Simulation summary

According to DFT-r2SCAN, a Ga atom (bonded to 5 O; to 4 O without the defect; 3.96 Å from the defect) at an O vacancy (charge +2; the missing O was bonded to 3 In; nearest metals In at 2.2 Å, In at 2.3 Å, In at 2.4 Å, Zn at 2.8 Å and Ga at 3.4 Å) in amorphous InGaZnO4 (cooled at 3 K/ps) (remark: not checked against measurements; a learned potential made the glass; includes a lasting rearrangement of the glass; without the cell's charged background, about 0.2 eV higher per unit of positive charge; with the core hole its sign may differ) has an initial-state gallium 1s core-electron binding energy minus its mean value in the film without defects of 0.29 eV and an initial-state Ga 1s core-level binding energy shift relative to the same atom in the defect-free structure of -0.28 eV.
According to rev-vdW-DF2//r²SCAN+rVV10, tetrakis(dimethylamido)hafnium adsorbed on a full inhibitor layer of thiophene (bound by thiophene → C4H4S*; 2.5 per nm²), less one molecule per cell, on bare Ru(0001) (1.57 nm² cell) (remark: not checked against measurements) has a ΔE_ads for the molecularly adsorbed state (negative = stable) of -1.18 eV.
According to rev-vdW-DF2//r²SCAN+rVV10, adsorbed H2O2 on 4H-SiC(0001):H with every surface Si site bearing one H (coverage 1.02 per nm², reacted: split into OH (with H from the surface, on Si) and OH2 (unbound), 1 O-O and 1 O-H bonds opened and 1 O-H bond formed) (remark: not checked against measurements; other products may be lower) has an adsorption energy of the reacted state relative to the gas-phase molecule (negative if exothermic) of -4.67 eV.
According to DFT-r2SCAN, Hf0.5Zr0.5O2 (polar orthorhombic Pca2₁) doped with Tm on 18.8% of the cation sublattice and charge-balanced by vacancies on 4.69% of O sites (0 GPa, Hf13Zr13Tm6O61 quasirandom supercell, single configuration) (remark: not checked against measurements; the polar phase is strongly distorted) has a bulk modulus (Voigt–Reuss–Hill average) of 207 GPa and a GH of 88 GPa.